Simulation summary

monoclinic HfZr2O (C2/c, No. 15) / r2SCAN meta-GGA / bulk modulus B_0: 145 GPa
tetragonal CuAl2Se4 (I-4, No. 82) / r²SCAN+rVV10 / bulk modulus B_0: 39 GPa
Er2ZnGe3 (Pnma) / r2SCAN meta-GGA / bulk modulus B_0: 83 GPa
B4C (Cm) / r2SCAN meta-GGA / bulk modulus B_0: 246 GPa [measured: B4C (R-3m): bulk modulus 253.7 GPa (298 K)]